First-principles data

PBE+D3(BJ) run on NiPtTe4 (C2/m, no. 12) finished: energy of formation = -0.32 eV/atom
PBE0@PBE run on willemite-II silicon nitride finished: calculated widest gap near the Fermi level = 6.139 eV, calculated gap between filled and empty levels = 6.139 eV; vs experiment: Si3N4 (amorphous): band gap = 5.0 eV (298 K)
DFT (PBEsol) run on In2SSe, neutral sulfur antisite on the selenium site in a sheet, 36-atom host supercell (remark: doubtful) finished: ionization energy = 6.27 eV
RPBE run on Al5In2 (C2/m, no. 12), (1 0 0) slab, 13.4 Å thick film finished: work function = 3.77 eV